[r2SCAN] Zr4Cu3 (#139), (110) slab (remark: on (110), next to Zr): E_ads(dissociated H2O, adjacent fragments, r2SCAN) = -3.56 eV
[r2SCAN] Zr8N5 (#115): crystallographic density Dx = 6.82 g/cc, ΔE vs. competing phases = 31 meV atom⁻¹, cohesive energy per atom = 6.86 eV atom⁻¹, DOS at the Fermi level = 0.44 per eV per atom
[r2SCAN] Rh2As (Pnma), interstitial As: relaxation volume Ω_rel of an interstitial arsenic atom = 36.5 Å^3, total magnetic moment of the cell with one extra As atom relative to the pristine cell = 0.00 μ_B
[r2SCAN] Ba6Mg11F34 (#2): elongation of the equilibrium morphology = 1.053, flatness of the equilibrium crystal habit = 1.02, fraction of the Wulff shape covered by the predominant {hkl} family = 18 %, weighted surface energy of the Wulff shape = 0.70 J m⁻², energy of formation of a 5 nm nanocrystal = -3.895 eV atom⁻¹, Wadell sphericity of the Wulff polyhedron = 0.93